DFT results

Task: estimate the HSE06-D3(BJ)//r2SCAN+rVV10 result for the etch step (*CH2)SiF3 + HCl(g) → *CH3 + SiClF3(g) (HCl breaking the last Si-C back bond) on α-cristobalite SiO2(101) surface with 4.9 single silanols/nm² (simulation cell of 1.63 nm²) (remark: not checked against measurements).
Answer: ΔE_ads prior to reaction (< 0 when bound) -0.47 eV, ΣE(isolated products) − ΣE(isolated reactants) -0.45 eV, energy of the adsorbed products relative to the separated reactants -0.68 eV and E_des of the gaseous product 0.23 eV